Calculated properties

Q: What does DFT-r2SCAN give for a (311) slab of cubic MgO (Fm-3m, no. 225) (16.4 Å slab, with a stepped cut in a cell of 5.14 × 5.93 Å at 107°, for the O atom 0.46 Å below the outermost atom) (remark: may depend on the slab's thickness)?
A: The Bader charge is -1.64 e and the shortest O-Mg interatomic distance is 1.864 Å.

Task: estimate the DFT-r2SCAN result for a (110) slab of cubic TiN (Fm-3m, no. 225) (16.5 Å slab, with a stepped cut in a cell of 4.23 × 5.98 Å, for the outermost N atom) (remark: r2SCAN probably overstates the clean faces' magnetism).
Answer: Bader charge -1.71 e and shortest N-Ti interatomic distance 2.062 Å

Task: estimate the DFT-r2SCAN result for the (211) surface of Si (Fd-3m) (18.9 Å slab, a cut that shares one atomic plane's atoms between the two sides, reconstructed in a cell of 3.85 × 18.84 Å, for the outermost Si atom) (remark: may depend on the slab's thickness; the slab may have begun to change phase, so it may depend on the thickness).
Answer: Bader charge 0.31 e, minimum Si-Si distance 2.337 Å and magnetic moment on the atom 0.00 μB

Q: What does DFT-r2SCAN give for the (110) surface of LiF (Fm-3m) (15.5 Å slab, with a stepped cut in a cell of 3.99 × 5.64 Å, for the Li atom 0.10 Å below the outermost atom)?
A: The Bader charge is 0.92 e and the shortest Li-F interatomic distance is 1.868 Å.

Task: estimate the DFT-r2SCAN result for a (0001) slab of hexagonal TaN (P-6m2, no. 187) (WC-type structure, 17.3 Å slab, with a stepped cut in a cell of 2.94 × 5.09 Å, for the outermost N atom) (remark: r2SCAN probably overstates the clean faces' magnetism).
Answer: Bader charge -1.37 e and shortest N-Ta interatomic distance 1.94 Å